First-principles data

With DFT (r2SCAN), we obtain for MgZnSi2P4 (space group I-4, #82) an ion-clamped dielectric constant (r²SCAN) of 8.62. With DFT (r2SCAN), we obtain for stannite CZGS an ion-clamped dielectric constant (r²SCAN) of 8.14. Experiment gives Cu2ZnGeS4 (phase not stated) an electronic permittivity of 6.3 (Sellmeier extrapolation to infinite wavelength, spectroscopic ellipsometry).